Calculated properties

[HSE06 hybrid DFT] Ta5W3N8 (C2/m): compression modulus = 385 GPa
[SevenNet-0 (machine-learned potential)] trigonal Co2Cd2Ge (P-3m1): compression modulus = 87 GPa